First-principles data

According to DFT-LDA, the (101) surface of Ir4CoAl5 in P4/mmm (11.6 Å film) has a net magnetic moment of 0.00 μB/atom.